As2Ga6PSb3 (Pm, No. 6) was studied in PBEsol+D3(BJ) (remark: doubtful: it includes the strain energy of another functional's geometry), where its enthalpy of formation equals -0.13 eV per atom.

Pd2Si (P63/mmc, No. 194) (under 20 GPa) was studied in DFT (LDA), where its calculated bandgap equals 0.00 eV. In experiments on Pd2Si (P-62m) at ambient pressure, the band gap is 0 eV (a metal, no gap).

FeNi2 (Fd-3m, No. 227) was studied in LAK (remark: doubtful: it includes the strain energy of another functional's geometry), where its enthalpy of formation equals 0.06 eV per atom.

CdIMgP (P3m1, No. 156) was studied in PBEsol+D3(BJ), where its enthalpy of formation equals -0.53 eV per atom.

TiTaNbN3 (Imm2) (+1.2% biaxial strain in the (010) plane) was studied in DFT (r2SCAN), where its maximum first-shell bond length around tantalum equals 2.202 Å and its ε⊥ (normal to the (010) plane) equals -0.556 %.

Within DFT-PBE, CuTe2Zn (Pmc21, No. 26) is found to have a cell volume per atom of 27.3 Å³/atom.

A 2D sheet of Br3In was studied in DFT-PBEsol, where its directionally averaged hole effective mass (harmonic mean) equals 0.927 m_e.

Ge4ScTa (F222, No. 22) (-0.8% strain applied along the [100] axis) was studied in PET-OMat-S (machine-learned potential), where its strain energy equals 0.678 meV per atom and its tension-positive uniaxial stress equals -1.597 GPa.